Calculated properties

Task: estimate the harmonic transition-state theory on r2SCAN+rVV10//rev-vdW-DF2 result for the reaction CH3CH2OH* → CH3CHOH* + H* on Ru(0001) precovered with 3.1 Me-amd per nm² (1.59 nm² cell, Me-amd: N,N'-dimethylacetamidinate) (remark: the same calculation in rev-vdW-DF2 missed its lab check on clean surfaces' barriers).
Answer: log10(k_1/s⁻¹), forward step, T = 200 °C 2.9, log10(k_1/s⁻¹), forward step, T = 300 °C 4.5, log10(k_1/s⁻¹), forward step, T = 400 °C 5.6, base-10 logarithm of the per-site reverse rate constant in s⁻¹ at 300 °C and unit coverages 7.1 and log10 of the reactive sticking coefficient at 300 °C, neglecting site blocking by the layer -7.0

Q: What does harmonic transition-state theory on optB88-vdW//rev-vdW-DF2 give for SiH(CH3)3* → Si(CH3)3* + H* on acac-precovered Ir(111) (3.1 acac/nm²) (1.61 nm² cell, acac: acetylacetonate) (remark: the same calculation in rev-vdW-DF2 missed its lab check on clean surfaces' barriers; the layer has a lower arrangement that the search missed; the barrier may be too high, as the path starts above the reactants' lowest state; the layer rearranges into a higher form than its reference, and a lower one may exist; the search may have missed a lower arrangement of the layer; may be too fast, as any rise to the separated fragments isn't counted)?
A: The log10(k_1/s⁻¹), forward step, T = 200 °C is -3.7, the log10(k_1/s⁻¹), forward step, T = 300 °C is -1.4, the log10(k_1/s⁻¹), forward step, T = 400 °C is 0.2 and the log10 of the reactive sticking coefficient at 300 °C, neglecting site blocking by the layer is -13.4.

Q: What does harmonic transition-state theory on rev-vdW-DF2 give for the reaction Ru(acac)2(CO)2* → Ru(acac)2(CO)* + CO* on Al-terminated RuAl(100) precovered with 1.9 acac per nm² (1.61 nm² cell, acac: acetylacetonate) (remark: this method missed its lab check on clean surfaces' barriers; an adsorbed state may be short-lived; may be too fast, as any rise to the separated fragments isn't counted)?
A: The log10(k_1/s⁻¹), forward step, T = 200 °C is -0.1, the log10(k_1/s⁻¹), forward step, T = 300 °C is 2.1 and the log10(k_1/s⁻¹), forward step, T = 400 °C is 3.7.

Q: What does harmonic transition-state theory on optB88-vdW//rev-vdW-DF2 give for scission of CH3N(CH)CH3* into N(CH3)2* and CH* on Al-terminated ZrAl3 (110) in the D0₂₃ (ZrAl3-type) structure (remark: the same calculation in rev-vdW-DF2 missed its lab check on barriers)?
A: The log10(k_1/s⁻¹), forward step, T = 200 °C is 7.0, the log10(k_1/s⁻¹), forward step, T = 300 °C is 8.2, the log10(k_1/s⁻¹), forward step, T = 400 °C is 9.0 and the base-10 logarithm of the per-site reverse rate constant in s⁻¹ at 300 °C and unit coverages is -5.5.